Calculated properties

KCuZrCl6 (space group P-31c, No. 163)
functional: r²SCAN+rVV10
electric field gradient Vzz at K: -0.85 ×10²¹ V/m²
asymmetry parameter η of the K EFG tensor: 0.00
size of the K NMR quadrupolar coupling CQ: 1.24 MHz
highest ν_NQR(K): 0.621 MHz
electric field gradient Vzz at Cu: 1.20 ×10²¹ V/m²
asymmetry parameter η of the Cu EFG tensor: 0.00